First-principles data

According to DFT-r2SCAN, an In atom (bonded to 6 O; to 5 O without the defect; 3.45 Å from the defect) at interstitial H (charge -1; as a hydroxyl; nearest metals Ga at 2.4 Å, In at 2.5 Å, In at 2.7 Å, In at 2.9 Å and In at 3.0 Å) in a-InGaO (In:Ga = 2:1) (remark: such values missed their lab check, which had only other elements; a learned potential made the glass; the structure isn't a minimum in HSE06; it may ionize in a larger cell; metals trap two of the electrons, and in HSE06 such forms are almost never as stable as charge +1) has a ¹¹⁵In quadrupolar coupling constant C_Q of -407 MHz and a quadrupole asymmetry parameter η of 0.39.